First-principles data

gaseous Si(CF3)F2, name: difluoro(trifluoromethyl)silicon by CCSD(T)//ωB97X-D3(BJ) (remark: not checked against measurements) -> vertical ionisation energy (VIE) 10.19 eV, adiabatic ionization potential 8.90 eV, vertical EA 1.93 eV, VDE of the anion 3.49 eV
gaseous Ir(MeCp)(CO)2, name: dicarbonyl(methylcyclopentadienyl)iridium by B2GP-PLYP-D3(BJ)//ωB97X-D3(BJ) (remark: not checked against measurements) -> vertical ionisation energy (VIE) 7.59 eV, adiabatic ionization potential 7.36 eV, adiabatic electron affinity 0.31 eV, VDE of the anion 1.28 eV
gaseous MgI(NH2), name: amidoiodomagnesium by PBE0-D3(BJ)//ωB97X-D3(BJ) (remark: not checked against measurements) -> vertical ionisation energy (VIE) 8.74 eV, adiabatic ionization potential 8.68 eV, vertical EA 0.29 eV, adiabatic electron affinity 0.87 eV, VDE of the anion 1.56 eV
gaseous GeF(OH), name: fluoro(hydroxo)germanium by B2GP-PLYP-D3(BJ)//ωB97X-D3(BJ) (remark: not checked against measurements) -> vertical ionisation energy (VIE) 11.15 eV, adiabatic ionization potential 10.56 eV, vertical EA 0.14 eV, adiabatic electron affinity 0.36 eV, VDE of the anion 0.52 eV